Computed values

Si-I, nitrogen-platinum pair (N_Si–Pt_Si), charge +1, C3v symmetry, local vibrational mode: the only one, 2-fold degenerate / r2SCAN / harmonic frequency 575 cm-1 / harmonic mode frequency ω at a supercell size of 64 sites 571 cm-1 / harmonic frequency ω with nitrogen-15 substituted for the defect's nitrogen-14 atom 561 cm-1
amorphous HfO2 surface carrying 6.7 × 10¹⁴ OH/cm², band of the bend of OH bonded to two Hf (the 4th highest in wavenumber of 5 such; 2 modes per cell), slab model with a cell area of 1.2 nm² / rev-vdW-DF2 (remark: such values missed their lab check in r2SCAN+rVV10; one small patch, and a learned potential made the glass) / intensity-weighted average harmonic wavenumber 729 cm-1
α-quartz SiO2 [P3_221, #154], carbon-hydrogen pair (C_Si–H_i), charge -1, C1 symmetry, local vibrational mode: the 3rd highest of 6, a bend or wag of H across its bond to C / r2SCAN / harmonic frequency 1443 cm-1 / harmonic frequency with ¹³C substituted for ¹²C at the defect C atom 1440 cm-1 / harmonic LVM frequency with one ¹⁶O located 1.40 Å from the defect C replaced by ¹⁸O 1440 cm-1
bare β-Si3N4(0001), band of the C-H stretch of CH3 bonded to C (the highest in wavenumber of 3 such; one mode per cell) at the reacting site after the step Hf(NEtMe)4 → Hf(NEtMe)3* + NEtMe*, 1.5 nm² cell / r2SCAN+rVV10 (remark: such values missed their lab check in r2SCAN+rVV10; the product may have lower forms) / harmonic vibrational frequency 3117 cm-1 / 0→1 transition wavenumber (Morse oscillator estimate) 2989 cm-1 / ω_harm (D in place of H) 2298 cm-1
(0001)-oriented α-Al2O3 with a hydroxylated surface (15.3 bridging OH sites/nm²), band of the antisymmetric Hf-Cl stretch of Cl bonded to Hf (one mode per cell) at the reacting site after the step O-H* + HfCl4 → O-HfCl3* + HCl, slab model with a cell area of 1.4 nm² / r2SCAN+rVV10 (remark: such values missed their lab check in r2SCAN+rVV10; the product may have lower forms; less sure, as it couples to atoms that were held) / harmonic vibrational frequency 306 cm-1
Ge(110) surface with all other sites capped by H, band of the Ge-H stretch of GeH bonded to three Ge (2 modes per cell) at the reacting site after the step GeH4(g) → GeH3* + H* (at two bonded surface atoms (bare Ge and bare Ge)), slab model with a cell area of 1.4 nm² / r2SCAN+rVV10 (remark: the product may have lower forms) / intensity-weighted average harmonic wavenumber 2043 cm-1 / 0→1 transition wavenumber (Morse oscillator estimate) 1962 cm-1 / ω_harm (D in place of H) 1454 cm-1
gaseous SiOF, name: fluorooxosilicon / ωB97X-D3(BJ) / harmonic vibrational frequency of mode 1 of 3 (ascending order) 306 cm-1 / harmonic vibrational frequency of mode 2 of 3 (ascending order) 851 cm-1 / harmonic vibrational frequency of mode 3 of 3 (ascending order) 1222 cm-1
gaseous AlCl2Br⁻, doublet, anion of: bromodichloroaluminium / ωB97X-D3(BJ) / harmonic vibrational frequency of mode 1 of 6 (ascending order) 105 cm-1 / harmonic vibrational frequency of mode 2 of 6 (ascending order) 113 cm-1 / harmonic vibrational frequency of mode 3 of 6 (ascending order) 173 cm-1 / harmonic vibrational frequency of mode 4 of 6 (ascending order) 335 cm-1 / harmonic vibrational frequency of mode 5 of 6 (ascending order) 424 cm-1 / harmonic vibrational frequency of mode 6 of 6 (ascending order) 459 cm-1
hydroxylated m-ZrO2(-111) (4.5 μ-OH per nm²), band of the O-H stretch of OH bonded to two Zr (one mode per cell) at the reacting site before the step O-H* + SiMe3(NMe2) → O-SiMe3* + HNMe2, slab model with a cell area of 1.3 nm² / PBEsol (remark: such values missed their lab check in r2SCAN+rVV10) / harmonic vibrational frequency 3668 cm-1
hexagonal GaN, boron-magnesium pair (B_Ga–Mg_Ga), charge -1, C1 symmetry, local vibrational mode: the highest of 8 / RPBE at r2SCAN's lattice / harmonic frequency 808 cm-1
gaseous InF2⁻, singlet, anion of: indium difluoride / ωB97X-D3(BJ) / harmonic vibrational frequency of mode 1 of 3 (ascending order) 157 cm-1 / harmonic vibrational frequency of mode 2 of 3 (ascending order) 410 cm-1 / harmonic vibrational frequency of mode 3 of 3 (ascending order) 429 cm-1
AlN(10-10) with NH2 and H coadsorbed one per site on all first-layer Al and N atoms respectively, band of the bend of NH bonded to three Al (the lower in wavenumber of 2 such; one mode per cell) at the reacting site after the step N-H* + MoO2Cl2 → N-MoO2Cl* + HCl, slab model with a cell area of 0.9 nm² / r2SCAN+rVV10 (remark: the product may have lower forms) / harmonic vibrational frequency 974 cm-1
H/Si0.25Ge0.75(001)-(2×1) (covered except at the reacting site), band of the Si-Si stretch of SiH3 bonded to Si (mixed with the motion of the slab's own bonds; 2 modes per cell) at the reacting site after the step Si2H6(g) → SiH3* + SiH3* (at the two atoms of one dimer (bare Si and bare Si)), slab model with a cell area of 2.5 nm² / PBEsol (remark: the product may have lower forms) / intensity-weighted average harmonic wavenumber 450 cm-1
InGaZnO4 [P2/m, #10], nitrogen-vacancy pair (N_O–V_O), Ga and Zn ordered in rows, charge -1, C1 symmetry, local vibrational mode: the only one, mainly a stretch of Ga-N / HSE06 at r2SCAN's lattice (remark: its lab check passed, but had no case like this) / harmonic frequency 759 cm-1
4H-SiC, boron-carbon pair (B_Si–C_Si), 4H polytype, charge +1, C1 symmetry, local vibrational mode: the highest of 5 found about its light atoms, mainly a stretch of C-C / r2SCAN (remark: the structure may be metastable in r2SCAN; the structure changed as it relaxed; further local modes may be missing) / harmonic frequency 1047 cm-1 / harmonic frequency with ¹³C substituted for ¹²C at the defect C atom 1026 cm-1 / wavenumber ν̃ in the harmonic approximation (C-13 replacing one C-12 atom 1.50 Å away from the defect's C) 1031 cm-1
gaseous GaH2Br⁻, doublet, anion of: bromodihydridogallium / ωB97X-D3(BJ) / harmonic vibrational frequency of mode 1 of 6 (ascending order) 215 cm-1 / harmonic vibrational frequency of mode 2 of 6 (ascending order) 487 cm-1 / harmonic vibrational frequency of mode 3 of 6 (ascending order) 586 cm-1 / harmonic vibrational frequency of mode 4 of 6 (ascending order) 716 cm-1 / harmonic vibrational frequency of mode 5 of 6 (ascending order) 1746 cm-1 / harmonic vibrational frequency of mode 6 of 6 (ascending order) 1755 cm-1
zinc-blende GaP [F-43m], vacancy of Ga next to interstitial H, charge 0, C3v symmetry, local vibrational mode: the highest of 2, mainly a stretch of P-H / RPBE at r2SCAN's lattice / harmonic frequency calculated in the 64-atom host supercell with one k-point 2272 cm-1
gaseous BH2⁺, singlet, cation of: boron dihydride / ωB97X-D3(BJ) / harmonic vibrational frequency of mode 1 of 4 (ascending order) 996 cm-1 / harmonic vibrational frequency of mode 2 of 4 (ascending order) 996 cm-1 / harmonic vibrational frequency of mode 3 of 4 (ascending order) 2677 cm-1 / harmonic vibrational frequency of mode 4 of 4 (ascending order) 2963 cm-1
cubic diamond (C), beryllium-hydrogen pair (Be_C–H_i), charge -1, Cs symmetry, local vibrational mode: the highest of 3 / r2SCAN / harmonic frequency 2855 cm-1 / harmonic frequency with the defect's H replaced by D 2093 cm-1
wurtzite ZnO [P6_3mc, #186], silver-hydrogen pair (Ag_Zn–H_i), charge 0, Cs symmetry, local vibrational mode: the highest of 4, mainly a stretch of O-H / RPBE at r2SCAN's lattice / harmonic frequency 3316 cm-1
beta-Ga2O3 [C2/m], interstitial C, charge +2, C1 symmetry, local vibrational mode: the 2nd highest of 3, mainly a stretch of O-C / PBEsol at r2SCAN's lattice (remark: its lab check passed, but had no case like this) / harmonic frequency 1281 cm-1
gaseous AlFCl⁻, singlet, anion of: chlorofluoroaluminium / ωB97X-D3(BJ) / harmonic vibrational frequency of mode 1 of 3 (ascending order) 194 cm-1 / harmonic vibrational frequency of mode 2 of 3 (ascending order) 338 cm-1 / harmonic vibrational frequency of mode 3 of 3 (ascending order) 666 cm-1
gaseous ZnHF⁻, doublet, anion of: fluorohydridozinc / ωB97X-D3(BJ) / harmonic vibrational frequency of mode 1 of 3 (ascending order) 407 cm-1 / harmonic vibrational frequency of mode 2 of 3 (ascending order) 476 cm-1 / harmonic vibrational frequency of mode 3 of 3 (ascending order) 1477 cm-1
W(110), with half a layer of O in threefold hollows (2×1), band of the antisymmetric W-O stretch of O bonded to three W (the lower in wavenumber of 2 such; 8 modes per cell), slab model with a cell area of 1.1 nm² / r2SCAN+rVV10 (remark: such values missed their lab check in r2SCAN+rVV10) / intensity-weighted average harmonic wavenumber 384 cm-1